Computed values

r²SCAN gives the 96 O atoms in amorphous InGaZnO4 (cooled at 3 K/ps) (defect-free, quenched sample 2) (remark: not checked against measurements; a learned potential made the glass) an initial-state O 1s core-level shift (CLS) averaged over the 14 sites bonded to 1 In, 1 Ga and 1 Zn and referenced to the mean binding energy of all O sites of -0.19 eV and an initial-state O 1s core-level shift (CLS) averaged over the 10 sites bonded to 1 In, 1 Ga and 2 Zn and referenced to the mean binding energy of all O sites of 0.33 eV.